compound & symmetry & case & functional & remark & result \\
\hline
Ga4Al4Te3Se5 & P3m1 & P substituting for Te (site 1 of 3), 1 in 9 & HISS & doubtful & net spin moment of the cell 1 μB \\
RbAg$_{3}$Br$_{6}$ & No. 1 & neutral missing Br atom (site 1 of 6), 30 atoms/cell & SOGGA11 & doubtful: the moment doesn't fit the electron count, so bands are partly filled on this k-mesh & net spin moment of the cell 0.690 μB; largest spin moment on one atom 0.103 μB \\
CsCrVCl$_{6}$ & No. 149 & neutral Li interstitial, 27 atoms/cell & r²SCAN & - & net spin moment of the cell 19 μB; largest spin moment on one atom 3.209 μB \\
wurtzite beryllium monoxide & - & Rh dopant on a Be site, 1/18 substitution & WC & - & net spin moment of the cell 3 μB; largest spin moment on one atom 1.580 μB \\
6H-zinc(II) sulfide & - & Ta dopant on a Zn site (site 3 of 3), 1/18 substitution & r²SCAN & doubtful: the moment doesn't fit the electron count, so bands are partly filled on this k-mesh & net spin moment of the cell 1.5 μB; largest spin moment on one atom 0.916 μB \\
In2Al2P3As & P3m1 & Sn substituting for Al (next to 1 As and 3 P), 1 in 8 & r²SCAN & doubtful: the moment doesn't fit the electron count, so bands are partly filled on this k-mesh & net spin moment of the cell 0.556 μB; largest spin moment on one atom 0.096 μB \\
RbAmCO$_{5}$ & No. 194 & neutral missing O atom (3-fold site), 48 atoms/cell & N12 & - & net spin moment of the cell 24 μB; largest spin moment on one atom 4.408 μB \\
6H-Ba$_{4}$Ta$_{2}$O$_{9}$ & No. 176 & Cd dopant on a Ta site, 1/4 substitution & BEEF-vdW & - & net spin moment of the cell 3 μB; largest spin moment on one atom 0.497 μB \\
B-vanadia & - & Pt dopant on a vanadium site, 1/8 substitution & r²SCAN & - & net spin moment of the cell 1 μB; largest spin moment on one atom 0.403 μB \\
Ag2Ga2Se3Po & C2 & As substituting for Se (site 1 of 2), 1 in 12 & PBEsol & doubtful & net spin moment of the cell 0.236 μB; largest spin moment on one atom 0.051 μB \\
Co3Al3Si & R-3m & Bi substituting for Si, 1 in 4 & r²SCAN & doubtful & net spin moment of the cell 5.888 μB \\
Ca$_{5}$P$_{3}$H & No. 193 & neutral missing H atom, 36 atoms/cell & PBEsol & - & net spin moment of the cell 1 μB; largest spin moment on one atom 0.037 μB \\
ordered GaP$_{0.8}$Sb$_{0.2}$ & No. 160 & Si dopant on a P site (site 2 of 4), 1/16 substitution & PBEsol & doubtful: the moment doesn't fit the electron count, so bands are partly filled on this k-mesh & net spin moment of the cell 0.552 μB; largest spin moment on one atom 0.049 μB \\
ScAl$_{2}$N$_{3}$ & No. 156 & neutral missing Sc atom (site 2 of 2), 48 atoms/cell & LDA & doubtful & net spin moment of the cell 3 μB \\
chalcopyrite AISe & - & Mo dopant on an In site, 1/8 substitution & PBEsol & - & net spin moment of the cell 1.071 μB; largest spin moment on one atom 0.783 μB \\
Sr$_{4}$SnO$_{6}$ & No. 167 & In dopant on a Sn site, 1/4 substitution & r2SCAN+rVV10 & - & net spin moment of the cell 1 μB; largest spin moment on one atom 0.118 μB \\